Calculated properties

## ordered CdS0.6Se0.4 [Immm], neutral missing Se atom, 30-atom cell, from the pure elements
PET-OMat-S+D3(BJ) (machine-learned potential) results
formation energy: 2.24 eV

## CsKZnSn [Ama2], neutral Zn vacancy, 32-atom cell, from the pure elements
r2SCAN results
formation energy: 0.89 eV

## Sc5Al3 [P4/mmm], neutral He interstitial, 32-atom cell, Sc-rich
PBEsol results
formation energy: 1.77 eV

## VCsS2O8 [P-3], neutral interstitial H, 36-atom cell, from the pure elements
r2SCAN+D3(BJ) results
remark: doubtful: it includes the strain energy of another functional's geometry
formation energy: 0.75 eV

## Fe2Ge3 [P-4c2], neutral missing Ge atom (4-fold site), 40-atom cell, Ge-rich
r2SCAN+rVV10 results
remark: doubtful: it includes the strain energy of another functional's geometry
formation energy: 0.69 eV

## Al6Ti7 [R-3m], neutral Ti on the Al site, 52-atom cell, Al-rich
SevenNet-0 (machine-learned potential) results
formation energy: 1.24 eV

## BaLaZnNbO6 [P1], neutral O vacancy (site 1 of 6), 40-atom cell, from the pure elements
PBEsol results
formation energy: 5.17 eV

## WP2 (tungsten diphosphide) [C2/m], neutral interstitial Cu, 36-atom cell, P-rich
r2SCAN+SOC results
remark: doubtful: it includes the strain energy of another functional's geometry
formation energy: 2.29 eV

## Ti3Nb2CN4 [I4mm], neutral Nb vacancy (next to 4 C and 2 N), 50-atom cell, from the pure elements
PET-OMat-S (machine-learned potential) results
formation energy: 2.70 eV

## GaIn6Te6Se [Cm], neutral missing Te atom (site 4 of 6), 42-atom cell, from the pure elements
MACE-MPA-0 (machine-learned potential) results
formation energy: 1.11 eV

## AlIn2P3 [P2_1], neutral missing In atom (site 1 of 2), 24-atom cell, from the pure elements
PET-OMat-S (machine-learned potential) results
formation energy: 4.07 eV

## Al2ZnLaSi [I4mm], neutral Si on the Zn site, 25-atom cell, from the pure elements
AM05 results
remark: doubtful: it includes the strain energy of another functional's geometry
formation energy: 0.06 eV

## SnGa6Ag [P4/mmm], neutral missing Sn atom, 32-atom cell, from the pure elements
r2SCAN results
formation energy: -0.15 eV

## ordered Sn0.2Ge0.8 [Cm], neutral missing Ge atom (site 3 of 8), 30-atom cell, Ge-rich
MACE-MPA-0 (machine-learned potential) results
remark: doubtful: a label or description may not fit the structure that was computed
formation energy: 1.02 eV

## Hf6ScN8 [Fm-3m], neutral Sc on the Hf site, 30-atom cell, from the pure elements
HSE06 results
remark: doubtful: it includes the strain energy of another functional's geometry
formation energy: -0.30 eV

## NbHfN2 [P-6m2], neutral Nb on the Hf site (site 1 of 2), 48-atom cell, from the pure elements
r2SCAN+SOC results
remark: doubtful: it includes the strain energy of another functional's geometry
formation energy: 0.96 eV

## Sc2MgBr6 [C2/m], neutral Sc self-interstitial, 27-atom cell, from the pure elements
LDA results
remark: doubtful: it includes the strain energy of another functional's geometry
formation energy: 1.32 eV

## ordered Hf0.125Ti0.875N [Cmmm], neutral N self-interstitial, 32-atom cell, from the pure elements
LDA results
remark: doubtful: it includes the strain energy of another functional's geometry
formation energy: 2.64 eV

## MnMgLi2F6 [R3], neutral Mg on the Mn site, 40-atom cell, from the pure elements
HSE06 results
remark: doubtful: it includes the strain energy of another functional's geometry
formation energy: -2.36 eV

## MoCrCN [P-3m1], neutral missing Mo atom (next to 6 C), 32-atom cell, from the pure elements
r2SCAN results
formation energy: 3.85 eV

## Ga4In4S3Se5 [P3m1], neutral Ga self-interstitial, 48-atom cell, from the pure elements
LDA results
remark: doubtful: it includes the strain energy of another functional's geometry
formation energy: 0.82 eV

## Sn3S4Se2, neutral Se on the Sn site (next to 5 S and 1 Se) in a sheet, 27-atom cell, from the pure elements
r2SCAN results
formation energy: 2.51 eV

## CuGePSe [R3m], neutral missing Ge atom, 28-atom cell, from the pure elements
PET-OMat-S (machine-learned potential) results
formation energy: 1.79 eV

## HgCu2O4 [I4_1/amd], neutral Hg on the Cu site, 28-atom cell, from the pure elements
PBEsol results
formation energy: 1.64 eV